Computed values

[PBEsol] Ru2Co [P-6m2], (11-20) surface, 7.9 Å film: density of states within about 0.2 eV of the Fermi level = 1.424 states/eV per atom, spin polarisation near the Fermi level = -15.65 %, largest spin moment on one atom = 1.636 μB
[r²SCAN] AgAu2RhMg4(11-20) surface [R-3m], thickness t = 9.1 Å (remark: doubtful): density of states within about 0.2 eV of the Fermi level = 0.435 states/eV per atom
[vdW-DF3-opt2] AlB2-type ScB2 [P6/mmm], (10-11) surface, 12.8 Å film: density of states within about 0.2 eV of the Fermi level = 0.298 states/eV per atom
[r²SCAN] PtFeO2, (11-20) film, about 8 Å thick (on the ordered crystal's own axes), with Ni for the outermost Fe (remark: doubtful: the cells may be in different spin or electronic states, so their differences needn't come from the stated change): density of states within about 0.2 eV of the Fermi level = 0.544 states/eV per atom, spin polarisation near the Fermi level = 17.87 %
[r²SCAN] Sn5Ag(100) surface [Cmmm], thickness t = 10.0 Å (remark: doubtful): density of states within about 0.2 eV of the Fermi level = 0.360 states/eV per atom
[HISS] inverse Heusler Fe2CoSi [F-43m], (110) surface, 3.9 Å film: density of states within about 0.2 eV of the Fermi level = 0.175 states/eV per atom, spin polarisation near the Fermi level = 27.26 %, largest spin moment on one atom = 3.300 μB
[PBEsol+D3(BJ)] GaAu3Mg4(110) surface [P4/mmm], thickness t = 11.6 Å: density of states within about 0.2 eV of the Fermi level = 0.356 states/eV per atom
[PBEsol] Ti2FeSi2(100) surface [P4/mbm], thickness t = 9.0 Å: density of states within about 0.2 eV of the Fermi level = 0.673 states/eV per atom, spin polarisation near the Fermi level = -9.31 %, largest spin moment on one atom = 1.106 μB
[HLE17] Au3InSbBi(001) surface [P2_1/m], thickness t = 8.8 Å: density of states within about 0.2 eV of the Fermi level = 0.413 states/eV per atom
[HSE12] GaNiV4 [Cmmm]: density of states within about 0.2 eV of the Fermi level = 0.458 states/eV per atom
[LDA] Ti3V, (110) film, about 11 Å thick (remark: doubtful: the average over energy may be far from the value at the Fermi level itself, and can even change the other way): density of states within about 0.2 eV of the Fermi level = 1.483 states/eV per atom
[r²SCAN] GdTiO3 [Pnma], (001) surface, 5.3 Å film (remark: doubtful: the cells may be in different spin or electronic states, so their differences needn't come from the stated change): density of states within about 0.2 eV of the Fermi level = 0.371 states/eV per atom, spin polarisation near the Fermi level = 26.06 %
[HSE06] Ti2Pd3Ag [P4/mmm], (110) surface, 8.0 Å film: density of states within about 0.2 eV of the Fermi level = 0.831 states/eV per atom
[BEEF-vdW] Zn2BaSi2(100) surface [I4/mmm], thickness t = 8.9 Å: density of states within about 0.2 eV of the Fermi level = 0.295 states/eV per atom
[HSE06] In2Zn4Zr3 [C2/m]: density of states within about 0.2 eV of the Fermi level = 0.339 states/eV per atom
[HSE06] InPt8(001) surface [I4/mmm], thickness t = 3.9 Å: density of states within about 0.2 eV of the Fermi level = 0.780 states/eV per atom
[PBEsol] CuNbTe2(001) surface [P2_1/m], thickness t = 6.9 Å: density of states within about 0.2 eV of the Fermi level = 0.277 states/eV per atom
[HSE06] GaZn2Y3 [P4/mmm]: density of states within about 0.2 eV of the Fermi level = 0.612 states/eV per atom
[r2SCAN+SOC] V3PtN [C2/m], (110) surface, 10.6 Å film: density of states within about 0.2 eV of the Fermi level = 0.799 states/eV per atom
[r2SCAN+D3(BJ)] Mg6AuGa [I4/mmm], (100) surface, 12.3 Å film: density of states within about 0.2 eV of the Fermi level = 0.333 states/eV per atom
[LDA] CrWNb2C2(110) surface [P4mm], thickness t = 11.1 Å: density of states within about 0.2 eV of the Fermi level = 0.660 states/eV per atom
[r2SCAN+SOC] Ga4Ti2La [I4/mmm]: density of states within about 0.2 eV of the Fermi level = 0.767 states/eV per atom
[LDA] La2NiAl4Ge2 [I4/mmm], (100) surface, 6.3 Å film: density of states within about 0.2 eV of the Fermi level = 0.468 states/eV per atom
[LDA] InCuAg3(100) surface [Pnma], thickness t = 13.9 Å (remark: doubtful): density of states within about 0.2 eV of the Fermi level = 0.327 states/eV per atom